DFT results

PET-OMat-S (machine-learned potential) predicts that Al2B6N5P3 (P3m1) has a G_VRH of 132.8 GPa, a Young's modulus (Voigt–Reuss–Hill average) of 326.2 GPa, a C11 of 360.0 GPa, a C12 of 134.8 GPa, a C13 of 61.17 GPa and a C33 of 583.5 GPa.
SevenNet-l3i5 (machine-learned potential) gives AlCr5V6 (Immm) a G_VRH of 59.41 GPa, a Young's modulus (Voigt–Reuss–Hill average) of 163.6 GPa and a VRH Poisson's ratio of 0.377.
PET-OMat-S (machine-learned potential) gives ZnZr2Mg2 (I4/mmm) a G_VRH of 27.35 GPa, a Young's modulus (Voigt–Reuss–Hill average) of 71.81 GPa, a C11 of 88.70 GPa, a C12 of 56.56 GPa, a C13 of 55.82 GPa and a C33 of 68.37 GPa.
PET-OMat-S (machine-learned potential) gives NaKRbSb (F-43m) a G_VRH of 5.19 GPa, a Young's modulus (Voigt–Reuss–Hill average) of 13.96 GPa, a C11 of 23.06 GPa, a C12 of 10.72 GPa, a C44 of 4.63 GPa and a VRH Poisson's ratio of 0.343.
MACE-MPA-0 (machine-learned potential) gives NiAuSn4 (P4/mmm) a G_VRH of 16.91 GPa, a Young's modulus (Voigt–Reuss–Hill average) of 47.16 GPa, a C11 of 100.7 GPa, a C12 of 69.37 GPa, a C13 of 54.89 GPa and a C33 of 113.0 GPa.
PET-OMAD-S (machine-learned potential) gives Ga2AgAu4La (R-3m) a G_VRH of 15.90 GPa, a Young's modulus (Voigt–Reuss–Hill average) of 45.19 GPa, a C11 of 142.4 GPa, a C12 of 95.08 GPa, a C13 of 76.29 GPa and a C33 of 103.5 GPa.
MACE-MPA-0 (machine-learned potential) predicts that MnTi4Te4 (I4/m) has a G_VRH of 21.37 GPa, a Young's modulus (Voigt–Reuss–Hill average) of 57.00 GPa, a C11 of 76.34 GPa, a C12 of 59.00 GPa, a C13 of 41.60 GPa and a C33 of 78.35 GPa.
PET-OMat-S (machine-learned potential) predicts that AgAu5Cu (Imm2) has a G_VRH of 16.45 GPa, a Young's modulus (Voigt–Reuss–Hill average) of 47.30 GPa, a maximum phonon frequency at Γ (simulation cell) of 148.4 cm-1, a VRH Poisson's ratio of 0.438, a polycrystalline longitudinal sound velocity of 3.047 km s⁻¹ and a polycrystalline transverse sound velocity of 1.013 km s⁻¹.
MACE-MPA-0 (machine-learned potential) predicts that Zn2HgBeS4 (R3m) has a G_VRH of 27.15 GPa, a Young's modulus (Voigt–Reuss–Hill average) of 71.48 GPa, a C11 of 100.4 GPa, a C12 of 43.00 GPa, a C13 of 40.96 GPa and a C33 of 137.0 GPa.
PBEsol predicts that PdLaAs (Cmcm) has a G_VRH of 42.97 GPa, a Young's modulus (Voigt–Reuss–Hill average) of 113.1 GPa, a VRH Poisson's ratio of 0.316, a polycrystalline longitudinal sound velocity of 4.420 km s⁻¹, a polycrystalline transverse sound velocity of 2.291 km s⁻¹ and a θD from the mean sound velocity of 273.9 K.
MACE-MPA-0 (machine-learned potential) predicts that NiPt6Co2 (Fmmm) has a G_VRH of 89.28 GPa, a Young's modulus (Voigt–Reuss–Hill average) of 238.9 GPa, a VRH Poisson's ratio of 0.338, a polycrystalline longitudinal sound velocity of 4.579 km s⁻¹, a polycrystalline transverse sound velocity of 2.265 km s⁻¹ and a θD from the mean sound velocity of 312.0 K.
PET-OMAD-S (machine-learned potential) predicts that ZnMgSi2Sb2As2 (C2) has a G_VRH of 24.77 GPa, a Young's modulus (Voigt–Reuss–Hill average) of 64.73 GPa, a maximum phonon frequency at Γ (simulation cell) of 358.0 cm-1, an E_mix (ref. MgSiSbAs and ZnSiSbAs, both I212121) of 11.72 meV atom⁻¹, a VRH Poisson's ratio of 0.307 and a polycrystalline longitudinal sound velocity of 4.479 km s⁻¹.
PET-OMat-S (machine-learned potential) gives Bi3Pu4Sb (Pm-3m) a G_VRH of 27.24 GPa, a Young's modulus (Voigt–Reuss–Hill average) of 68.85 GPa, a maximum phonon frequency at Γ (simulation cell) of 117.9 cm-1, an E_mix (ref. PuBi and PuSb, both Fm-3m) of 5.594 meV atom⁻¹, a VRH Poisson's ratio of 0.264 and a polycrystalline longitudinal sound velocity of 2.777 km s⁻¹.
MACE-MPA-0 (machine-learned potential) gives GaRh5Y6 (Immm) a G_VRH of 34.99 GPa, a Young's modulus (Voigt–Reuss–Hill average) of 93.51 GPa, a VRH Poisson's ratio of 0.336, a polycrystalline longitudinal sound velocity of 4.372 km s⁻¹, a polycrystalline transverse sound velocity of 2.172 km s⁻¹ and a θD from the mean sound velocity of 263.6 K.
PET-MAD-S 1.6 (machine-learned potential) gives NbSc2B6 (P6/mmm) a G_VRH of 190.1 GPa, a Young's modulus (Voigt–Reuss–Hill average) of 422.7 GPa, a C11 of 440.8 GPa, a C12 of 7.36 GPa, a C13 of 95.70 GPa and a C33 of 354.4 GPa.
PET-MAD-S 1.6 (machine-learned potential) gives Cd3PbSe3S (Cm) a G_VRH of 10.91 GPa, a Young's modulus (Voigt–Reuss–Hill average) of 29.45 GPa, a maximum phonon frequency at Γ (simulation cell) of 284.8 cm-1, an E_mix (ref. PbCd3S4 and PbCd3Se4, both Cm) of -1.890 meV atom⁻¹, a VRH Poisson's ratio of 0.350 and a polycrystalline longitudinal sound velocity of 2.838 km s⁻¹.
PET-MAD-S 1.6 (machine-learned potential) predicts that Y2TeSe2 (C2/m) has a G_VRH of 27.26 GPa, a Young's modulus (Voigt–Reuss–Hill average) of 66.35 GPa, a maximum phonon frequency at Γ (simulation cell) of 210.8 cm-1, a VRH Poisson's ratio of 0.217, a polycrystalline longitudinal sound velocity of 3.897 km s⁻¹ and a polycrystalline transverse sound velocity of 2.343 km s⁻¹.
PET-OMat-S (machine-learned potential) predicts that Ga3Pd2Y3Ge (P-62m) has a G_VRH of 31.22 GPa, a Young's modulus (Voigt–Reuss–Hill average) of 82.73 GPa, a C11 of 123.9 GPa, a C12 of 50.15 GPa, a C13 of 64.84 GPa and a C33 of 101.5 GPa.
MACE-MPA-0 (machine-learned potential) predicts that NiMnBaP2 (I-4m2) has a G_VRH of 41.44 GPa, a Young's modulus (Voigt–Reuss–Hill average) of 103.3 GPa, a C11 of 142.2 GPa, a C12 of 22.97 GPa, a C13 of 48.79 GPa and a C33 of 89.65 GPa.
PET-OMAD-S (machine-learned potential) gives Ag7Pt2 (P-62m) a G_VRH of 32.61 GPa, a Young's modulus (Voigt–Reuss–Hill average) of 90.68 GPa, a C11 of 203.9 GPa, a C12 of 121.6 GPa, a C13 of 89.82 GPa and a C33 of 233.6 GPa.
PBEsol gives PbCdSn2Se2S2 (C2/m) a G_VRH of 24.99 GPa, a Young's modulus (Voigt–Reuss–Hill average) of 65.73 GPa, a maximum phonon frequency at Γ (simulation cell) of 217.0 cm-1, a VRH Poisson's ratio of 0.315, a polycrystalline longitudinal sound velocity of 3.760 km s⁻¹ and a polycrystalline transverse sound velocity of 1.953 km s⁻¹.
PET-OMat-S (machine-learned potential) predicts that Co2PdNi2 (R-3m) has a G_VRH of 86.72 GPa, a Young's modulus (Voigt–Reuss–Hill average) of 226.0 GPa, a C11 of 339.2 GPa, a C12 of 134.8 GPa, a C13 of 105.8 GPa and a C33 of 351.9 GPa.
PET-OMat-S (machine-learned potential) gives Cu4CaSbAs (Cmmm) a G_VRH of 23.57 GPa, a Young's modulus (Voigt–Reuss–Hill average) of 64.56 GPa, a maximum phonon frequency at Γ (simulation cell) of 220.3 cm-1, an E_mix (ref. CaCu4Sb2 and CaCu4As2, both P42/mnm) of 10.49 meV atom⁻¹, a VRH Poisson's ratio of 0.370 and a polycrystalline longitudinal sound velocity of 4.098 km s⁻¹.
r2SCAN gives FeMn2Ge (F-43m) (remark: doubtful) a G_VRH of 30.56 GPa, a Young's modulus (Voigt–Reuss–Hill average) of 85.42 GPa, a C11 of 139.8 GPa, a C12 of 138.6 GPa, a C44 of 98.84 GPa and a VRH Poisson's ratio of 0.398.